SrCaIr2In8 in Pmm2 / r²SCAN / average distance from Ca to its 13 nearest neighbors: 3.471 angstrom
CaLa3Rh4Sn8 in Cm / r²SCAN / average distance from Ca to its 13 nearest neighbors: 3.430 angstrom / average distance from La to its 13 nearest neighbors: 3.444 angstrom